With LAK on r2SCAN geometries, we obtain for a Zn atom (bonded to 3 O and 1 H; to 4 O without the defect; 1.62 Å from the defect) at an O vacancy holding two H (charge 0; as two H on metals; the missing O was bonded to 1 In and 2 Zn; nearest metals Zn at 2.0 Å, In at 2.1 Å, Zn at 2.3 Å, In at 3.4 Å and In at 3.4 Å) in amorphous In-Zn-O with In:Zn = 2:1 (remark: such values missed their lab check; a learned potential made the glass) a ⁶⁷Zn quadrupole coupling C_Q (eQV_zz/h) of 25.2 MHz.

With r2SCAN meta-GGA, we obtain for an O atom (bonded to 2 In, 1 Ga and 1 Zn; 3.23 Å from the defect) at an O vacancy with one H 2.9 Å away (charge -1; as H on metal; the missing O was bonded to 2 In, 1 Ga and 1 Zn; the metals nearest to the vacant site are Ga at 1.4 Å, In at 2.0 Å, In at 2.2 Å, Zn at 2.4 Å and Ga at 3.2 Å) in a-InGaZnO (In:Ga:Zn = 3:1:1) (remark: such values missed their lab check; a learned potential made the glass; the structure isn't a minimum in HSE06; it may ionize in a larger cell; metals trap two of the electrons, and in HSE06 such forms are almost never as stable as charge +1) a ¹⁷O quadrupole coupling constant (C_Q) of 3.27 MHz and a η (EFG) of 0.67.

Calculations on the reaction SnCl4(g) → SnCl3* + Cl* (dissociative adsorption; SnCl3 goes to the Si rest atom and Cl to the Si adatom) at an adatom and the nearest rest atom (bare Si and bare Si) on clean Si(111)-2×2, adatom reconstruction (simulation box cross-sectional area: 1.54 nm2) with rev-vdW-DF2//r2SCAN+rVV10 (remark: not checked against measurements) yield a reactant adsorption energy (negative if bound) of -1.60 eV and a ΔE_rxn (separated reactants → product) of -2.96 eV.

With HSE06 on r2SCAN+rVV10 geometries, we obtain for Na+Al co-substituted rocksalt ZnO (cation-site fractions: 25% Na, 25% Al) (cell and ions relaxed to zero stress, single Zn24Na12Al12O48 SQS cell) (remark: not checked against measurements) a ΔE_v relative to wurtzite (anion alignment) of -0.89 eV and a conduction band minimum relative to that of the wurtzite phase, anion-aligned of 0.72 eV.

With HSE06 on r2SCAN geometries, we obtain for an O atom (bonded to 1 In and 2 Zn; 3.74 Å from the defect) at an O vacancy (charge 0; the missing O was bonded to 1 In and 2 Zn; nearest metals Zn at 1.4 Å, Zn at 1.7 Å, In at 1.9 Å, Zn at 3.4 Å and Zn at 3.5 Å) in amorphous In-Zn oxide (In:Zn = 1:1) (remark: such values missed their lab check; a learned potential made the glass) a ¹⁷O quadrupole coupling constant (C_Q) of 5.10 MHz.

Calculations on C incorporated on the Al sublattice in corundum (aluminum(III) oxide) (M_tot = 1 μ_B at q = +2, M_tot = 0 μ_B at q = +1) with DD-r2SCAN (remark: such values missed their lab check) yield a Franck–Condon energy E_FC in final charge state +2, from the ground-state geometry of initial charge state +1 of 1.56 eV, a Huang–Rhys S of the final charge state +2 after a vertical transition at the geometry of charge state +1 of 23, an effective phonon frequency ħΩ for charge state +2 in the +2/+1 configuration coordinate diagram of 60 meV, a Franck–Condon energy E_FC in final charge state +1, from the ground-state geometry of initial charge state +2 of 1.69 eV, a Huang–Rhys S of the final charge state +1 after a vertical transition at the geometry of charge state +2 of 24 and an effective phonon frequency ħΩ for charge state +1 in the +2/+1 configuration coordinate diagram of 65 meV.

Calculations on a Ga atom (bonded to 4 O; 3.90 Å from the defect) at an O vacancy (charge +2; the missing O was bonded to 4 In; nearest metals In at 2.0 Å, In at 2.6 Å, In at 2.6 Å, In at 2.7 Å and In at 3.6 Å) in a-InGaZnO (In:Ga:Zn = 4:1:1) with r2SCAN meta-GGA (remark: not checked against measurements; a learned potential made the glass; includes a lasting rearrangement of the glass; without the cell's charged background, about 0.2 eV higher per unit of positive charge; with the core hole its sign may differ) yield a Ga 1s XPS binding energy shift (initial-state approximation) referenced to the mean of all Ga sites in the defect-free film of 0.03 eV and a Ga 1s BE shift (initial state only, same atom, defective minus pristine) of 0.00 eV.

With DFT (PBEsol), we obtain for the band of the bend of OH bonded to Ru and Si (one mode per cell) at the reacting site after the step O-Ru(C5H5)* + HCOOH → O-Ru(O2CH)* + CpH (earlier: RuCp2 binds at O-H and loses Cp as CpH) on α-cristobalite SiO2(101) with 4.9 single silanols per nm² (1.6 nm² cell) (remark: such values missed their lab check in r2SCAN+rVV10; the product may have lower forms) a harmonic vibrational frequency of 993 cm-1.

With G0W0@ωB97X-D3(BJ)//ωB97X-D3(BJ), we obtain for gaseous Al(nPr)Cl (name: chloro(propyl)aluminium) (remark: not checked against measurements) a BE of occupied level 7 (levels counted from the highest, degeneracies grouped) of 13.2 eV, a BE of occupied level 8 (levels counted from the highest, degeneracies grouped) of 13.8 eV, a BE of occupied level 9 (levels counted from the highest, degeneracies grouped) of 14.1 eV, a BE of occupied level 10 (levels counted from the highest, degeneracies grouped) of 14.2 eV, a BE of occupied level 11 (levels counted from the highest, degeneracies grouped) of 15.5 eV and a BE of occupied level 12 (levels counted from the highest, degeneracies grouped) of 16.0 eV.

Calculations on SiHCl3 on Ni/Si-terminated NiSi(111) with 1.9 Me-amd nm⁻² preadsorbed (1.54 nm² cell, Me-amd: N,N'-dimethylacetamidinate) with RPBE//rev-vdW-DF2 (remark: the same calculation in rev-vdW-DF2 missed its lab check on clean surfaces) yield an adsorption energy E_ads (negative = bound) of 0.31 eV.

Calculations on interstitial Pd in 1T-HfS2 (P-3m1) with HSE06 hybrid DFT yield a d_min(Pd–S), q = +2 of 2.53 angstrom, a d_min(Pd–S), q = +1 of 2.51 angstrom and a d_min(Pd–S), q = 0 of 2.36 angstrom.

With r2SCAN+rVV10, we obtain for one H2O molecule on free-standing monolayer 1H-MoS2 with a hole of one ring (three Mo and three S columns) (at the transition state for passing through) (remark: the gas bonds to the opening on its way, and may stay there; the molecule can also react with the sheet) a hole enlargement (displacement away from the guest in the sheet plane, averaged over the nearest atoms) of 0.00 angstrom, a largest sheet-atom displacement of 0.05 angstrom, a net spin magnetisation of 0.00 μB, a largest counter-aligned local moment, magnitude within its PAW sphere of 0.54 μB and a maximum local moment magnitude, PAW-sphere integrated of 0.54 μB.

With HISS + one-dimensional multiphonon theory with HSE06 coupling, we obtain for Se incorporated on the O sublattice in β-gallium sesquioxide (C2/m, No. 12) (O site, CN = 4 (Ga), d_avg = 2.01 Å, M = 0 μB (q = +4), 1 μB (q = +3), metastable at q = +3) (remark: it has rearranged away from the named sites; one charge is never the lowest (negative U); an unsure charge correction; from an extrapolated curve; other routes probably dominate; such values missed their lab check badly, and real capture can be far faster) a direct NMP electron capture cross section, 300 K, charge state +4 of 2.2e-16 cm².

Calculations on Ca incorporated on the Ga sublattice adjacent to Si incorporated on the Ga sublattice in wurtzite gallium mononitride (charge 0, C1 symmetry, local vibrational mode: the 5th highest of 9, mostly of atoms other than the defect's Si, in a phonon gap) with r2SCAN meta-GGA yield a fraction of the mode's kinetic energy on one N atom 1.80 Å from the defect Si atom of 0.36, a fraction of the mode's kinetic energy on one N atom 1.79 Å from the defect Si atom of 0.17, a fraction of the mode's kinetic energy on one N atom 1.72 Å from the defect Si atom of 0.14, a fraction of the mode's kinetic energy on one N atom 1.78 Å from the defect Si atom of 0.04, a kinetic energy distribution (KED) fraction for one calcium atom in the vicinity of the defect of 0.03 and a kinetic energy distribution (KED) fraction for one nitrogen atom in the vicinity of the defect of 0.02.

Calculations on Er on Ge's site in Ge4Se3S (P-1) (an ordered alloy, on the 2i site with 1 S + 2 Se neighbours at a mean 2.53 Å, in the growth that favours it most, with chemical potentials relative to the elements of -5.03 eV for Er and 0 eV for Ge) with r2SCAN+rVV10 with HSE06 band edges (remark: the guest's 4f shell is frozen; not checked against measurements) yield a ΔE_f(q = +1) with the Fermi energy at the VBM of 0.65 eV and a formation energy (E_F = E_g/2) of 1.38 eV.

With r2SCAN+rVV10, we obtain for TaCl5 adsorbed on the hydroxylated (10-10) surface of wurtzite ZnO carrying 3.0 terminal OH, 3.0 bridging OH and 3.0 H2O per nm² (coverage 0.75 × 10¹⁴ cm⁻², molecular state) (remark: a bond of the surface opens) a shortest bond length between an Ta atom of the adsorbate and an O atom of the surface of 1.82 angstrom, an O-H(surf)···Cl hydrogen bond length (shortest, H···Cl) of 2.15 angstrom and a largest Ta-Cl bond length change upon adsorption of 0.319 angstrom.